Mo-Mn compound MoMn (space group Cmmm), (010) slab, t_film = 12.7 Å; PBEsol; total magnetic moment per atom: 0.66 μB per atom